HISS predicts that Ti_Nb[0] in Ti5NbC3N3 (space group P3m1, #156) (48-atom supercell) has an electronic DOS in a window of about ±0.4 eV centered on the Fermi energy of 0.264 states/eV per atom. r2SCAN gives a Na2AgAuTe2(11-20) slab (space group P-6m2, #187) (9.3 Å thick) an electron affinity of 3.18 eV. PET-OMat-S (machine-learned potential) gives Zn substituting for Al (site 3 of 4) in TiCo2Ni3Al4 (space group P4mm) (1 in 16) an energy of substitution of 0.77 eV. r2SCAN predicts that Cu_Co[0] in Y5Co2Cu (space group Fmmm, #69) (32-atom supercell) has an electronic DOS in a window of about ±0.4 eV centered on the Fermi energy of 1.021 states/eV per atom. MS-B86bl predicts that the (100) surface of MgYAl4 (space group Immm) (11.2 Å film) has an electronic DOS in a window of about ±0.2 eV centered on the Fermi energy of 0.475 states/eV per atom. HSE06+D3(BJ) predicts that a nanosheet of SbBO3 (space group P-1, #2) (2-layer slab) has a computed bandgap of 4.34 eV. r2SCAN predicts that I_Se in Cd6SeTe5 (space group P1, #1) (1 in every 4 substituted) has a length of lattice vector a of 4.638 Å, a b lattice parameter of 7.522 Å, a lattice parameter c of 12.21 Å, an average distance from the impurity site to the 4 nearest atoms of 3.095 Å and a relative variation of the volume per atom of 2.114 %. vdW-DF-C09 predicts that a sheet of Hf4PtS10 (space group C2/m) (1 layer) has an orientationally averaged effective hole mass (harmonic average) of 0.411 mₑ. r2SCAN+SOC predicts that P_Sb in In3AlAs3Sb (space group Pmm2, #25) (1 in every 4 substituted) (remark: doubtful: it includes the strain energy of another functional's geometry) has an energy of substitution of -0.53 eV. r2SCAN gives an Ir4CuGa3(100) slab (space group I4/mmm, #139) (8.5 Å thick) a work function of 5.11 eV. r2SCAN gives Sc4HfN4 (space group I4/m, #87) an electronic DOS in a window of about ±0.4 eV centered on the Fermi energy of 0.322 states/eV per atom. r2SCAN+rVV10 gives the (11-20) surface of SrAl (space group R-3m) (4.5 Å film) an E_surf of 0.76 J m⁻². PBEsol predicts that Pb substituting for Ga in CaYRhGa (space group Amm2) (14.3% Pb) has an electronic DOS in a window of about ±0.4 eV centered on the Fermi energy of 0.681 states/eV per atom. r2SCANh gives As_N in In6NP5 (space group P3m1, #156) (1 in every 4 substituted) a computed maximum gap around the Fermi energy of 0.268 eV and a computed ε(lowest unoccupied) − ε(highest occupied) of 0.268 eV. r2SCAN+D3(BJ)-ATM predicts that P_O (5-fold site) in palmierite-type Sr3V2O8 (1 in every 32 substituted) has an energy of substitution of 6.58 eV. BLYP gives Ni substituting for V in Ti2VCN2 (space group I4/mmm) (1 in 5) an electronic DOS in a window of about ±0.4 eV centered on the Fermi energy of 0.431 states/eV per atom. HSEsol gives a ZnSe(11-20) slab (space group R3m, #160) (4.0 Å thick) a computed smallest direct gap of 3.606 eV. Measurements on ZnSe (F-43m) find a band gap of 2.7 eV (p-type). LDA predicts that the (11-20) surface of BaSrCuGe (space group R3m) (8.6 Å film) (remark: doubtful: it includes the strain energy of another functional's geometry) has an E_surf of 0.65 J m⁻². SOGGA11 predicts that V_O[0] in RaFeTeO6 (space group P312, #149) (27-atom supercell) has a total magnetization of the cell of 8 μB and a maximum local spin moment of 2.879 μB. PBEsol predicts that V_Pd[0] in BaPdGe2 (space group R-3m, #166) (52-atom supercell) has an electronic DOS in a window of about ±0.4 eV centered on the Fermi energy of 0.349 states/eV per atom. mBEEF predicts that CaRu2C2 (space group I4/mmm, #139) has an electronic DOS in a window of about ±0.4 eV centered on the Fermi energy of 0.375 states/eV per atom. HSE12s predicts that La2Y3ScTe6 (space group P-1) has an electronic DOS in a window of about ±0.4 eV centered on the Fermi energy of 0.555 states/eV per atom. r2SCAN gives Ca2ScCuO6 (space group Fm-3m) a ΔE_f of -2.25 eV atom⁻¹. r2SCAN predicts that Mg4ZnSn3 (space group P4/mmm, #123) has a length of lattice vector a of 3.268 Å, a lattice parameter c of 16.48 Å, a mass density of 4.895 g/cc, an average nearest-neighbor distance ⟨d_NN⟩ of 3.053 Å and a minimum atomic pair distance r_min of 2.857 Å.